Calculated properties

1. RbSrBiBr$_6$ (space group P312, #149): CAM-B3LYP (remark: without LO-TO splitting) highest zone-center phonon 154 cm⁻¹
2. CuF3 (space group C2/m), -1.6% biaxial strain in the (001) plane: r2SCAN+D3(BJ) (remark: without LO-TO splitting) highest zone-center phonon 526 cm⁻¹
3. ordered PbGe$_{0.25}$Sn$_{0.75}$ (space group P2, #3): DFT-r2SCAN (remark: without LO-TO splitting) highest zone-center phonon 188 cm⁻¹
4. Y2Ta2GeSi (space group P4mm): DFT-PBEsol (remark: without LO-TO splitting) highest zone-center phonon 308 cm⁻¹
5. beta-MoB (space group Cmcm), +3.6% biaxial strain in the (100) plane: HSEsol (remark: without LO-TO splitting) highest zone-center phonon 628 cm⁻¹
6. ZnSbP (space group I2$_1$2$_1$2$_1$, #24), using the ZnAsP cell parameters: DFT-PBEsol (remark: without LO-TO splitting) highest zone-center phonon 385 cm⁻¹
7. Ba$_2$AgAs (space group R3m, #160): DFT-PBEsol (remark: without LO-TO splitting) highest zone-center phonon 134 cm⁻¹
8. K$_4$H$_3$F (space group I4/mmm, #139): SevenNet-0 (machine-learned potential) (remark: without LO-TO splitting) highest zone-center phonon 608 cm⁻¹
9. Nb$_2$Ta$_2$CN$_3$ (space group P3m1, #156): DFT-PBEsol (remark: without LO-TO splitting) highest zone-center phonon 647 cm⁻¹
10. rhombohedral Ca$_3$SiO$_5$, uniaxially strained by -0.5% along [0001]: DFT-PBEsol (remark: without LO-TO splitting) highest zone-center phonon 949 cm⁻¹
11. PbGeTeO$_6$ (space group P312, #149): DFT-PBEsol (remark: without LO-TO splitting) highest zone-center phonon 673 cm⁻¹
12. Pb$_2$ZnO$_2$I$_2$ (space group C2/m, #12), using the Pb$_2$CdO$_2$I$_2$ cell parameters: rVV10 (remark: without LO-TO splitting) highest zone-center phonon 433 cm⁻¹
13. L12 PtNi3 (space group Pm-3m), +2% biaxial strain in the (110) plane, other dimensions held: DFT-r2SCAN (remark: without LO-TO splitting) highest zone-center phonon 251 cm⁻¹
14. ordered In$_{0.5}$Ga$_{0.5}$N (space group P3m1, #156), uniaxially strained by -2% along [0001]: DFT-PBEsol (remark: without LO-TO splitting) highest zone-center phonon 658 cm⁻¹
15. alpha-SnS (space group Pnma): DFT-PBEsol (remark: doubtful: it relaxed to a cell whose proportions differ from the given one's by over 8%; without LO-TO splitting) highest zone-center phonon 276 cm⁻¹
16. V$_2$WRu (space group Fm$\bar{3}$m, #225), P = 3 GPa: DFT-PBEsol (remark: without LO-TO splitting) highest zone-center phonon 273 cm⁻¹
17. InSbS$_3$ (space group Cmc2$_1$, #36), uniaxially strained by +1.2% along [010]: PET-OMat-S+D3(BJ) (machine-learned potential) (remark: without LO-TO splitting) highest zone-center phonon 315 cm⁻¹
18. Cs$_2$NaIrO$_6$ (space group Fm$\bar{3}$m, #225): DFT-PBEsol (remark: without LO-TO splitting) highest zone-center phonon 758 cm⁻¹
19. ordered In$_{0.75}$Ga$_{0.25}$Sb$_{0.25}$As$_{0.75}$ (space group Amm2, #38): DFT-r2SCAN (remark: without LO-TO splitting) highest zone-center phonon 231 cm⁻¹
20. NaScMnCl$_6$ (space group P312, #149): DFT-PBEsol (remark: without LO-TO splitting) highest zone-center phonon 306 cm⁻¹
21. ZrWCoSi2 (space group I-4m2), -3% biaxial strain in the (110) plane: SevenNet-l3i5 (machine-learned potential) (remark: without LO-TO splitting) highest zone-center phonon 547 cm⁻¹
22. NiSnO$_3$ (space group R$\bar{3}$, #148): rigid-ion Morse (force field) (remark: without LO-TO splitting) highest zone-center phonon 758 cm⁻¹
23. NbCoGa$_2$ (space group P4/mmm, #123), uniaxially strained by -2% along [100]: DFT-r2SCAN (remark: without LO-TO splitting) highest zone-center phonon 256 cm⁻¹
24. SrMg$_2$Bi$_2$ (space group I4/mmm, #139): optB88-vdW (remark: without LO-TO splitting) highest zone-center phonon 242 cm⁻¹
25. PbAg$_2$S$_2$ (space group P$\bar{3}$m1, #164): DFT-r2SCAN (remark: without LO-TO splitting) highest zone-center phonon 247 cm⁻¹
26. SrTiIrGa (space group F$\bar{4}$3m, #216): MACE-MPA-0 (machine-learned potential) (remark: without LO-TO splitting) highest zone-center phonon 225 cm⁻¹
27. SnPbGe$_2$ (space group Pmc2$_1$, #26): HSE12 (remark: without LO-TO splitting) highest zone-center phonon 236 cm⁻¹
28. tetragonal YC2 (space group I4/mmm), +2% uniaxial strain along [110], other dimensions held: N12 (remark: without LO-TO splitting) highest zone-center phonon 1715 cm⁻¹
29. Cu$_3$AsS$_4$ (space group P$\bar{4}$3m, #215), +2.4% biaxial strain parallel to (001): DFT-HSE06 (remark: without LO-TO splitting) highest zone-center phonon 348 cm⁻¹
30. HfNbSi$_2$C$_4$ (space group P3m1, #156), (0001)-plane biaxial strain: -2.25%, cell clamped out of plane: DFT-PBEsol (remark: without LO-TO splitting) highest zone-center phonon 843 cm⁻¹
31. ordered PbSe$_{0.5}$Te$_{0.5}$ (space group R$\bar{3}$m, #166): DFT-PBEsol (remark: without LO-TO splitting) highest zone-center phonon 123 cm⁻¹
32. ordered In$_{0.5}$Al$_{0.5}$Te (space group I4/mcm, #140): PET-MAD-S 1.6 (machine-learned potential) (remark: without LO-TO splitting) highest zone-center phonon 348 cm⁻¹